Calculated properties

Calculations on EuHg (110) in Pm$\bar{3}$m, #221 (8.1 Å film) with DFT-PBEsol yield a net magnetic moment of 3.56 μB per atom.